Calculated properties

At the PBEsol ΔSCF on r2SCAN+rVV10 geometries level, a C atom (in a molecule with no bond to the surface; bonded to 3 H and N; one of 4 alike) of intact adsorbed SiMe2(NMe2)2 on (0001) surface of ruthenium with every fcc hollow occupied by one hydrogen atom (at a coverage of 0.99/nm²) (remark: its lab check passed, but had no case like this; at best metastable, as a reacted form is lower) shows a BE(C 1s) relative to the Fermi edge with single-line experimental calibration of 285.23 eV.
At the DFT-r2SCAN level, GaAlAs2 (P-4m2) with Si on 3.12% of the As sites (6.8×10²⁰ cm⁻³) (ordered alloy, periodic array of neutral dopants, at the undoped r2SCAN lattice, no spin-orbit coupling) (remark: the same calculation in HSE06 missed its lab check) shows a calculated Δ(E_C − E_V) on doping for the host-like band edges of -0.062 eV.
According to DFT-r2SCAN, a Zn atom (bonded to 5 O; to 6 O without the defect; 2.72 Å from the defect) at interstitial H (charge -1; as a hydroxyl; nearest metals Ga at 2.4 Å, Ga at 2.6 Å, Zn at 2.7 Å, Ga at 3.0 Å and Ga at 3.2 Å) in amorphous gallium zinc oxide with an atomic Ga:Zn ratio of 5:1 (remark: such values missed their lab check; a learned potential made the glass; metals trap two of the electrons; includes a lasting rearrangement of the glass) has a ⁶⁷Zn quadrupole coupling constant (C_Q) of 19.6 MHz and a quadrupolar asymmetry of 0.24.
According to ωB97M-V/SMD//B3LYP-D4 with no outer waters, the aqueous conversion of [Hf(C2H3NO2)(OH)4]²⁻ (distorted octahedral, singlet, ligand bound by 1 O on N and 1 carbonyl O) to [Hf(C2H4NO2)(OH)5]²⁻ (octahedral, singlet, ligand bound by 1 O on N, protonated at amide N) (balanced by liquid water; ligand, in any protonation state: acetohydroxamate) (remark: not checked against measurements) has a standard Gibbs energy difference (products − reactants) at 25 °C of 13.8 kJ/mol.
At the DFT-r2SCAN level, an O atom (bonded to 5 In; to 4 In without the defect; 3.79 Å from the defect) at an O vacancy holding two H (charge +2; as one H on metal and a hydroxyl; the missing O was bonded to 4 In; nearest metals In at 2.1 Å, In at 2.1 Å, In at 2.4 Å, In at 2.6 Å and In at 3.5 Å) in In2O3 (amorphous) (remark: not checked against measurements; a learned potential made the glass; without the cell's charged background, about 0.2 eV higher per unit of positive charge; with the core hole its sign may differ) shows a ΔE_B(O 1s, initial state) with respect to the pristine-film O average of 0.39 eV and a ΔE_B(O 1s, initial state) with respect to the same site in the defect-free cell of 0.31 eV.
At the r2SCAN on r2SCAN+rVV10 geometries level, intact adsorbed BuOH on adsorbate-free Co(0001) (at a coverage of 1.19/nm²) shows an electron work function (EWF) with adsorbate of 3.79 eV.
At the PBEsol on HSE06 geometries level, Re on Si's site in beta-Si3N4 (space group P63/m) (charge +1, spin 1, about Cs symmetry, nucleus: Si with 4 N at 1.71 to 1.75 Å, 3.15 Å from the atom with the most spin) (remark: the isotropic part lacks core polarization) shows an isotropic part of the ²⁹Si hyperfine tensor of -10.9 MHz and a ²⁹Si anisotropic HFCC A_aniso (A∥ = A_iso + 2A_aniso) of -1.26 MHz.
According to HSE06 on r2SCAN geometries, a Ga atom (bonded to 4 O; 3.28 Å from the defect) at an O vacancy holding one H (charge +1; as H on metal; the missing O was bonded to 2 Ga and 1 Zn; nearest metals Ga at 1.5 Å, Ga at 2.1 Å, Zn at 2.3 Å, Ga at 3.3 Å and Ga at 3.4 Å) in amorphous gallium zinc oxide with an atomic Ga:Zn ratio of 1:1 (remark: such values missed their lab check; a learned potential made the glass) has a C_Q(⁷¹Ga) of 19.9 MHz.